Compound & Symmetry & Case & Theory & Remark & Result & experiment \\
\hline
NbS & P-3m1 & Li substituting for Nb, 1 in 18 & vdW-DF-C09 & doubtful: it includes the strain energy of another functional's geometry & substitutional energy -0.76 eV & - \\
Ti5In4(110) surface & I4/mmm, #139 & 14.3-Å-thick slab & DFT-r2SCAN & - & density of electronic states g(E) within roughly 0.2 eV on either side of the Fermi level 0.941 states/eV per atom & - \\
ZrTi3N & Pm-3m & neutral Zr-on-Ti antisite, 40-atom cell, from the pure elements & DFT (LDA) & doubtful: it includes the strain energy of another functional's geometry & energy of formation -0.09 eV & - \\
MgHgZnTe3 & Cm, #8 & point defect Cu_Hg, site fraction 1/6 & DFT-HSE06 & doubtful: it includes the strain energy of another functional's geometry & substitutional energy 0.95 eV & - \\
Mg3In2Sn3 & P-1, #2 & point defect Bi_Sn (next to 4 In, 6 Mg and 2 Sn), site fraction 1/12 & PET-OMAD-S (machine-learned potential) & - & substitutional energy 0.01 eV & - \\
TiVO4 & Pnc2 & neutral O vacancy (next to 1 Ti and 2 V), 24-atom cell & vdW-DF2 & - & density of electronic states g(E) within roughly 0.4 eV on either side of the Fermi level 0.414 states/eV per atom; DOS spin polarization near E_F 88.39 %; total spin moment m_s of the cell 6 μB; maximum local spin moment 1.371 μB & - \\
magnesium orthosilicate & Cmc2_1, #36 & point defect Cu_Mg (4-fold site), site fraction 1/20 & r2SCAN+D4 & - & theoretical ε(lowest unoccupied) − ε(highest occupied) 1.895 eV & - \\
Rb2MgCdF6 & P4/mmm & neutral Rb vacancy, 40-atom cell, from the pure elements & vdW-DF-C09 & doubtful: it includes the strain energy of another functional's geometry & energy of formation 6.99 eV & - \\
CaFAt & - & 2D sheet & GAM & - & ionisation energy 5.62 eV & - \\
ordered Cd0.5Hg0.5S0.25Te0.75 & Cm, #8 & point defect As_Te (site 1 of 3), 16.7% As substitution & optPBE-vdW & - & theoretical ε(lowest unoccupied) − ε(highest occupied) 0.000 eV & - \\
Mg2AgInS4 & Cm & - & DFT-PBEsol & doubtful & harmonic average of the effective mass of holes over crystal directions 0.816 mₑ & - \\
Ca5In & P4/mmm, #123 & point defect Mg_In, site fraction 1/4 & DFT-r2SCAN & - & density of electronic states g(E) within roughly 0.4 eV on either side of the Fermi level 0.900 states/eV per atom & - \\
Mn2FeGaC & P2/m, #10 & - & DFT-r2SCAN & - & lattice parameter a 3.735 Å; length of lattice vector b 4.011 Å; lattice parameter c 4.011 Å & - \\
Ca2Ti2SnO8 & C2/m, #12 & - & DFT-r2SCAN & - & harmonic average of the effective mass of holes over crystal directions 2.552 mₑ & - \\
In3AlPSb3 & R3m & - & r2SCAN+rVV10 & doubtful: it includes the strain energy of another functional's geometry & enthalpy of formation -0.20 eV atom⁻¹ & - \\
Sc5N4 & R-3m, #166 & point defect Va_Sc⁰ (site 3 of 3), simulation box of 36 atoms & DFT-PBEsol & - & density of electronic states g(E) within roughly 0.4 eV on either side of the Fermi level 0.241 states/eV per atom & - \\
HfTa4Nb5(101) surface & P4/mmm, #123 & 12.9-Å-thick slab & r2SCAN+D3(BJ)-ATM+SOC & - & density of electronic states g(E) within roughly 0.2 eV on either side of the Fermi level 1.148 states/eV per atom & - \\
FeNiZn2 & P4mm & neutral Fe-on-Zn antisite (next to 4 Ni and 8 Zn), 32-atom cell & DFT-r2SCAN & doubtful & total spin moment m_s of the cell 29.51 μB & - \\
Sc2Ni6Si & - & (0001) thin film, slab thickness of about 11 Å, surface indexed in the ordered cell & DFT-PBEsol & - & vacuum work function 4.69 eV & - \\
W3CrCN3 & P3m1, #156 & point defect H_i⁰, 32-atom simulation cell, with respect to the elemental phases & DFT-r2SCAN & - & energy of formation 1.07 eV & - \\
MoSi2-type Au2Al & I4/mmm & (100) surface, 8.3 Å film & r2SCAN+SOC & - & theoretical band gap 0.00 eV & bulk Au2Al (phase not stated): band gap = 0 eV (metallic, no gap) \\
MgZn4Se4Te & Imm2 & (010) surface, 8.2 Å film & DFT (LDA) & - & theoretical band gap 1.75 eV & - \\
RuNi2Cu2(11-20) surface & R-3m, #166 & 5.1-Å-thick slab & PET-OMat-S (machine-learned potential) & - & surface energy σ 2.13 J/m^2 & - \\
PdGeTe & P2_13, #198 & point defect Te_Ge⁰, simulation box of 24 atoms & DFT-PBEsol & - & density of electronic states g(E) within roughly 0.4 eV on either side of the Fermi level 0.333 states/eV per atom & - \\
copper germanate & - & point defect Li_Cu in a sheet, site fraction 1/6 & optPBE-vdW & - & vacuum work function 6.73 eV & - \\
Zr7In & Fm-3m, #225 & point defect Va_In⁰, 32-atom supercell, In-rich conditions & SOGGA11 & doubtful: it includes the strain energy of another functional's geometry & energy of formation 2.66 eV & - \\
RbLiPdF6 & P312 & (11-20) surface, 10.5 Å film & DFT-r2SCAN & - & surface energy σ 0.90 J/m^2 & - \\
HfPtGe & P-62m, #189 & - & PET-OMat-S (machine-learned potential) & - & lowest optical phonon frequency at Γ (imaginary shown as negative) 39.45 1/cm & - \\
ZrPt8(110) surface & I4/mmm, #139 & 11.9-Å-thick slab & DFT-PBEsol & - & surface energy σ 2.08 J/m^2 & - \\
Mg3ScPt12 & P4/mmm, #123 & point defect Sc_Mg⁰ (site 2 of 2), simulation box of 32 atoms & DFT-r2SCAN & - & density of electronic states g(E) within roughly 0.4 eV on either side of the Fermi level 0.708 states/eV per atom & - \\
NiAu4Cu5(101) surface & P4/mmm, #123 & 11.0-Å-thick slab & BEEF-vdW & doubtful & density of electronic states g(E) within roughly 0.2 eV on either side of the Fermi level 0.504 states/eV per atom & - \\
Ti2AlN(10-10) surface & P6_3/mmc, #194 & 7.7-Å-thick slab & DFT-HSE06 & - & density of electronic states g(E) within roughly 0.2 eV on either side of the Fermi level 0.603 states/eV per atom & - \\